compound  space group  measured  method  computed band-gap energy [eV]
LaAlN2  Pna21  -  r²SCAN  2.3
TiOF2·2H2O  P21, monoclinic  -  HSE  4.8
α-sodium molybdate  -  optical gap 4.57 eV (absorption edge from [F(R)hv]^2 plot, UV-Vis diffuse reflectance)  HSE  6.0
RbSb3Th2  P-3m1, trigonal  -  HSE  0.6